{"formula": "cubic AlPt3", "case": "Cr atom occupying an Al lattice site (Cr_{Al}), 1 in 8", "xc": "OFR2", "remark": "doubtful: it includes the strain energy of another functional's geometry", "ΔE_sub [eV]": 1.88}
{"formula": "dizirconium silicide", "sg": "I4/mcm", "case": "Mg atom occupying a Zr lattice site (Mg_{Zr}), 1 in 16", "xc": "HSE06 hybrid DFT", "remark": "doubtful: it includes the strain energy of another functional's geometry", "ΔE_sub [eV]": 1.99}
{"formula": "Ba2Mg6In", "sg": "C2/m", "case": "Sr substituting for Ba, 1 in 8", "xc": "SOGGA", "remark": "doubtful: it includes the strain energy of another functional's geometry", "ΔE_sub [eV]": 0.02}
{"formula": "SnTi2Zn", "sg": "P4/mmm", "case": "Al atom occupying a Sn lattice site (Al_{Sn}), 1 in 8", "xc": "SOGGA11", "ΔE_sub [eV]": 0.20}
{"formula": "MgNiZn11", "sg": "P-1", "case": "Co atom occupying a Zn lattice site (Co_{Zn}) (next to 10 Zn), 1 in 22", "xc": "r2SCAN+rVV10", "remark": "doubtful", "ΔE_sub [eV]": -0.35}
{"formula": "NbZn6Zr", "sg": "P4/mmm", "case": "Ag atom occupying a Zn lattice site (Ag_{Zn}) (next to 4 Nb and 8 Zn), 1 in 24", "xc": "r2SCAN meta-GGA", "ΔE_sub [eV]": 1.03}
{"formula": "N7NbTa6", "sg": "Pm", "case": "Hf atom occupying a Ta lattice site (Hf_{Ta}) (site 2 of 3), 1 in 12", "xc": "r2SCAN+rVV10+SOC", "remark": "doubtful: it includes the strain energy of another functional's geometry", "ΔE_sub [eV]": -0.18}
{"formula": "zinc sulfide", "sg": "Cm", "case": "Se atom occupying a Zn lattice site (Se_{Zn}) (site 2 of 5), 1 in 15", "xc": "MS0", "remark": "doubtful: it includes the strain energy of another functional's geometry", "ΔE_sub [eV]": 3.63}
{"formula": "BaEu2NiO5", "sg": "Immm", "case": "La atom occupying a Ba lattice site (La_{Ba}), 1 in 4", "xc": "r2SCAN meta-GGA", "remark": "doubtful: it includes the strain energy of another functional's geometry", "ΔE_sub [eV]": -1.92}
{"formula": "O4PtTi", "sg": "I41md", "case": "P atom occupying an O lattice site (P_{O}) (next to 2 Pt and 1 Ti), 1 in 24", "xc": "optB86b-vdW", "remark": "doubtful: it includes the strain energy of another functional's geometry", "ΔE_sub [eV]": 3.54}
{"formula": "Al5Co2", "sg": "P63/mmc", "case": "Re atom occupying a Co lattice site (Re_{Co}) (12-fold site), 1 in 8", "xc": "r2SCAN+rVV10", "ΔE_sub [eV]": 0.88}
{"formula": "As4CdMgSn2", "sg": "I-4", "case": "Zn atom occupying a Cd lattice site (Zn_{Cd}), 1 in 8", "xc": "PET-MAD-S 1.6+D3(BJ) (machine-learned potential)", "ΔE_sub [eV]": -0.18}
{"formula": "Nb3Te2", "sg": "I4/mmm", "case": "I atom occupying a Te lattice site (I_{Te}), 1 in 10", "xc": "r2SCAN+D3(BJ)", "ΔE_sub [eV]": 0.66}
{"formula": "RuZn6", "sg": "Fm-3m", "case": "In substituting for Zn, 1 in 24", "xc": "GGA-PBEsol", "ΔE_sub [eV]": 0.67}
{"formula": "FFeO4S", "sg": "C2/c", "case": "Mn atom occupying a Fe lattice site (Mn_{Fe}), 1 in 4", "xc": "r2SCAN meta-GGA", "remark": "not the ground state", "ΔE_sub [eV]": -0.91}
{"formula": "AgCuScY", "sg": "P4mm", "case": "Pd atom occupying a Cu lattice site (Pd_{Cu}), 1 in 8", "xc": "BEEF-vdW", "ΔE_sub [eV]": -1.23}